Simulation summary

We ran CCSD(T)//ωB97X-D3(BJ) on the gas-phase monomerization of [MgF$_2$]2 (remark: not checked against measurements) and found that its bond dissociation energy (BDE) at 0 K is 2.60 eV.

When the gas-phase dissociation SiCl3(iPr-amd) → SiCl3 + iPr-amd (iPr-amd: N,N'-diisopropylacetamidinato) is calculated with r2SCAN-D4//ωB97X-D3(BJ) (remark: not checked against measurements), the bond dissociation energy (BDE) at 0 K is 3.89 eV.

When the gas-phase dissociation NbF5(OMe2) → NbF4(OMe2) + F is calculated with r2SCAN-D4//ωB97X-D3(BJ) (remark: not checked against measurements), the bond dissociation energy (BDE) at 0 K is 5.68 eV.

When the gas-phase dissociation Y(iPr-fmd)3 → Y(iPr-fmd)2 + iPr-fmd (iPr-fmd: N,N'-diisopropylformamidinato) is calculated with B2GP-PLYP-D3(BJ)//ωB97X-D3(BJ) (remark: not checked against measurements), the bond dissociation energy (BDE) at 0 K is 5.54 eV.

We ran B2GP-PLYP-D3(BJ)//ωB97X-D3(BJ) on the gas-phase dissociation CoCp(CO)(SMe2) → CoCp(CO) + Me2S (remark: not checked against measurements; a ground state's spin is unsure) and found that its bond dissociation energy (BDE) at 0 K is 1.66 eV.

When the gas-phase dissociation TeMe(OSiMe3) → TeMe + OSiMe3 is calculated with CCSD(T)//ωB97X-D3(BJ) (remark: not checked against measurements), the bond dissociation energy (BDE) at 0 K is 2.87 eV.

We ran B2GP-PLYP-D3(BJ)//ωB97X-D3(BJ) on the gas-phase dissociation Pd(NH$_2$)(acac) → Pd(NH$_2$) + acac (acac: acetylacetonato) (remark: not checked against measurements) and found that its bond dissociation energy (BDE) at 0 K is 3.10 eV.

When the gas-phase dissociation MnCp(CO)2(NCMe) → Mn(CO)2(NCMe) + Cp (NCMe: acetonitrile) is calculated with B2GP-PLYP-D3(BJ)//ωB97X-D3(BJ) (remark: not checked against measurements; the double hybrid and the other functionals disagree), the bond dissociation energy (BDE) at 0 K is 5.60 eV.

When the gas-phase dissociation BPhCl2 → BCl2 + Ph is calculated with B2GP-PLYP-D3(BJ)//ωB97X-D3(BJ) (remark: not checked against measurements), the bond dissociation energy (BDE) at 0 K is 5.13 eV.

We ran ωB97M-V//ωB97X-D3(BJ) on the gas-phase dissociation Rh(iPr-amd)(C2H4) → Rh(C2H4) + iPr-amd (iPr-amd: N,N'-diisopropylacetamidinato) (remark: not checked against measurements) and found that its bond dissociation energy (BDE) at 0 K is 3.13 eV.

When the vapor-phase elimination of atomic Cl from Ti(GeH$_3$)Cl$_3$ to give Ti(GeH$_3$)Cl$_2$ is calculated with CCSD(T)//ωB97X-D3(BJ) (remark: not checked against measurements; some of this molecule's thresholds have a large triples correction), the bond dissociation energy (BDE) at 0 K is 4.39 eV.

We ran ωB97M-V//ωB97X-D3(BJ) on the gas-phase dissociation YPhCl2 → YPhCl + Cl (remark: not checked against measurements) and found that its bond dissociation energy (BDE) at 0 K is 5.41 eV.

We ran B2GP-PLYP-D3(BJ)//ωB97X-D3(BJ) on the gas-phase dissociation MnCp(C2Me2)(CO) → MnCp(CO) + MeC≡CMe (C2Me2: 2-butyne) (remark: not checked against measurements; a ground state's spin is unsure; spin-contaminated) and found that its bond dissociation energy (BDE) at 0 K is 1.33 eV.

We ran PBE0-D3(BJ)//ωB97X-D3(BJ) on the gas-phase dissociation Zr(OMe)4(NCMe) → Zr(OMe)4 + MeCN (NCMe: acetonitrile) (remark: not checked against measurements) and found that its bond dissociation energy (BDE) at 0 K is 0.26 eV.

When the gas-phase dissociation Ru(CO)4(py) → Ru(CO)3(py) + CO (py: pyridine) is calculated with r2SCAN-D4//ωB97X-D3(BJ) (remark: not checked against measurements), the bond dissociation energy (BDE) at 0 K is 1.32 eV.